ZrCoBi (110) [F-43m] on a Si (110) [Fd-3m] substrate by r2SCAN+rVV10 with HSE06 band edges => barrier height for holes going from the film to the substrate -0.347 eV, barrier height for electrons going from the substrate to the film -0.167 eV
RhSi/CdTe (001) stack by r2SCAN with HSE06 band edges (remark: this method failed a lab check: a barrier's change between two contacts on one III–V crystal; this method failed a lab check: a barrier's change between two nitrides or other such compounds on Si or Ge) => ΦBn 0.253 eV, ΦBp 0.990 eV
YOF (0001) [R-3m] on a BN (0001) [P63/mmc] substrate by r2SCAN+rVV10 with HSE06 band edges => barrier height for holes going from the film to the substrate -0.864 eV, barrier height for electrons going from the substrate to the film 0.278 eV
Ag (111) [Fm-3m]/Ba2ZnN2 (110) [I4/mmm] junction, coincidence cell 4 by r2SCAN+rVV10 (remark: this method failed a lab check: work of separation) => work per unit area to separate the interface into two free surfaces 0.933 J/m^2
Fm-3m Co(100) on Fm-3m SrO(100) by r2SCAN+rVV10 with HSE06 band edges (remark: this method failed a lab check: a barrier's change between two metals on one substrate) => ΦBn 1.84 eV, ΦBp 2.94 eV
amorphous Ge0.9Si0.1O1.71N0.19 on GaN by dielectric-dependent PBE0 (remark: a learned potential made the glass) => calculated Eg of the dielectric 6.13 eV
SrSn (010) [Cmcm]/Cu2O (111) [Pn-3m] junction by r2SCAN+rVV10 => shortest interatomic distance across the interface 2.35 Å, dipole-induced potential shift at the interface -1.97 eV
Fm-3m CsF(100) on Pm-3m CsPbF3(100) by r2SCAN+rVV10 => work per unit area to separate the interface into two free surfaces 0.288 J/m^2, shortest interatomic distance across the interface 2.91 Å, dipole-induced potential shift at the interface -0.347 eV
ThOSe (001) [P4/nmm]/LaOS (201) [Cmce] junction by r2SCAN+rVV10 => work per unit area to separate the interface into two free surfaces 0.885 J/m^2, shortest interatomic distance across the interface 2.22 Å, dipole-induced potential shift at the interface 1.68 eV
K2Pt (111) [Fm-3m] with a Ti2AlC (0001) [P63/mmc] overlayer by r2SCAN+rVV10 with HSE06 band edges (remark: this method failed a lab check: a barrier's change between two metals on one substrate) => ΦBn 0.223 eV, ΦBp 1.60 eV
Fm-3m Au(100) on I4/mmm Sr3Ti2O7(001) by r2SCAN+rVV10 (remark: this method failed a lab check: work of separation) => work per unit area to separate the interface into two free surfaces 0.806 J/m^2
monolayer MoTe2 on Re(10-10) by r2SCAN+rVV10 => Wad (unrelaxed) 1.60 J/m^2, interlayer distance 2.33 Å, work function Φ of the contact 4.81 eV, change in E_vac after adding the 2D layer -0.466 eV
LaNi2 (100) [Fd-3m]/MoSi2 (001) [I4/mmm] junction by r2SCAN+rVV10 => work per unit area to separate the interface into two free surfaces 3.48 J/m^2, shortest interatomic distance across the interface 2.20 Å, work function difference (film minus the substrate) -1.13 eV
HfO2 (101) [P42/nmc] on a LaOS (110) [Cmce] substrate by r2SCAN+rVV10 with HSE06 band edges => barrier height for holes going from the film to the substrate -3.83 eV, barrier height for electrons going from the substrate to the film -0.0384 eV
Im-3m Cr(110) on Pnma LaYO3(100) by r2SCAN+rVV10 (remark: this method failed a lab check: work of separation) => work per unit area to separate the interface into two free surfaces 2.09 J/m^2
Fm-3m Ag(100) on Pn-3m SiC2N4(100) by r2SCAN+rVV10 with HSE06 band edges (remark: this method failed a lab check: a barrier's change between two metals on one substrate) => ΦBn 3.34 eV, ΦBp 2.22 eV
AlAsP (P fraction 0.125)–AlAs heterointerface, (001) orientation, at the in-plane lattice constant of GaAs by HSE06 with spin–orbit coupling => barrier height for electrons going from the first layer to the second layer 0.0507 eV, barrier height for holes going from the first layer to the second layer -0.0530 eV, calculated band gap of the first layer 1.97 eV, calculated band gap of the second layer 1.97 eV
Sn (100) [I41/amd]/Cr3C (010) [Pnma] junction, coincidence cell 2 by r2SCAN+rVV10 => work per unit area to separate the interface into two free surfaces 3.49 J/m^2, shortest interatomic distance across the interface 2.57 Å, work function difference (film minus the substrate) -0.534 eV
amorphous Mg0.7Al0.3O1.15 on GaN by DFT (r2SCAN) (remark: a learned potential made the glass) => density of the dielectric 2.89 g/cc, optical permittivity of the dielectric 2.76
Au (110) [Fm-3m]/CaS (100) [Fm-3m] junction, coincidence cell 2 by r2SCAN+rVV10 => shortest interatomic distance across the interface 2.53 Å, dipole-induced potential shift at the interface 1.79 eV
Al (111) [Fm-3m]/SrMoO4 (112) [I41/a] junction, coincidence cell 3 by r2SCAN+rVV10 (remark: this method failed a lab check: work of separation) => work per unit area to separate the interface into two free surfaces 0.661 J/m^2
1L-MgBr2/1L-Mo0.25W0.75Se2 by r2SCAN+rVV10 with HSE06 band edges => barrier height for electrons going from the bottom layer to the top layer 1.44 eV
Mo3La/a-HfO2 interface by r2SCAN with HSE06 band edges (remark: a learned potential made the glass; doubtful) => ΦBp 4.51 eV
HfRu (100) [Pm-3m]/Ag2BaSnS4 (001) [I222] junction, coincidence cell 3 by r2SCAN+rVV10 (remark: this method failed a lab check: work of separation) => work per unit area to separate the interface into two free surfaces 2.62 J/m^2
AgIn5Se8 (001) [P-42m]/Cu2CdGeSe4 (001) [I-42m] junction by r2SCAN+rVV10 => work per unit area to separate the interface into two free surfaces 0.665 J/m^2, shortest interatomic distance across the interface 2.42 Å, dipole-induced potential shift at the interface -0.323 eV
Zn0.5625Cd0.4375S0.3125Se0.6875/Zn0.25Cd0.4375Mg0.3125S0.3125Se0.6875 on InP(001) by HSE06 with spin–orbit coupling => barrier height for electrons going from the first layer to the second layer 0.134 eV, barrier height for holes going from the first layer to the second layer 0.263 eV, calculated band gap of the first layer 1.89 eV, calculated band gap of the second layer 2.29 eV
YB6 (110) [Pm-3m]/K2S3 (100) [Cmc21] junction by r2SCAN+rVV10 => shortest interatomic distance across the interface 1.96 Å, dipole-induced potential shift at the interface -0.324 eV
CaF2 (111) [Fm-3m]/InGaO3 (0001) [P63/mmc] junction by r2SCAN+rVV10 => work per unit area to separate the interface into two free surfaces 0.798 J/m^2, shortest interatomic distance across the interface 1.86 Å, dipole-induced potential shift at the interface -1.14 eV
Na (110) [Im-3m]/NbP (101) [I41md] junction, coincidence cell 2 by r2SCAN+rVV10 => shortest interatomic distance across the interface 2.70 Å, work function difference (film minus the substrate) -2.61 eV
CoSi2 (111) [Fm-3m]/MoS2 (0001) [R3m] junction by r2SCAN+rVV10 (remark: this method failed a lab check: work of separation) => work per unit area to separate the interface into two free surfaces 0.378 J/m^2
Al0.875Ga0.125P0.75Sb0.25–AlGaAs (Al fraction 0.9375) heterointerface, (110) orientation, at the in-plane lattice constant of AlAs0.625P0.375 by HSE06 with spin–orbit coupling => barrier height for electrons going from the first layer to the second layer 0.166 eV, barrier height for holes going from the first layer to the second layer 0.208 eV, calculated band gap of the first layer 1.45 eV, calculated band gap of the second layer 1.83 eV
Ba0.5Pb0.5SnO3/Ca0.5Pb0.5SnO3 on Ba0.5Ca0.5SnO3(001) by a dielectric-dependent hybrid with spin–orbit coupling (remark: this method failed a lab check: barrier for electrons) => barrier height for electrons going from the first layer to the second layer 0.862 eV